Computed values

CdZnSnSe4 (I-4)
functional: HSE06 hybrid DFT
calculated smallest direct gap: 1.794 eV

Mg2CdHgTe4 (P3m1), +1% biaxial strain in the (0001) plane
functional: HSE06 hybrid DFT
calculated smallest direct gap: 1.291 eV
energy relative to the unstrained cell: 1.510 meV/atom
mean in-plane stress, positive in tension: 0.694 GPa